Calculated properties

## WHfO4 (space group C2/m)
DFT-r2SCAN results
volume per atom: 11.5 Å³ per atom

## Mn12Ge5 (space group R32), (01-15) surface
DFT-r2SCAN results
surface energy: 1.36 J m⁻²

## Cu3Li2NaAs2 (space group R-3m)
DFT-r2SCAN results
crystal density: 4.59 g/cm^3
decomposition energy (negative if stable): 21 meV atom⁻¹
E_coh: 3.12 eV per atom

## InNi2Ti2 (space group P42/mnm)
r2SCAN+rVV10 results
volume per atom: 14.6 Å³ per atom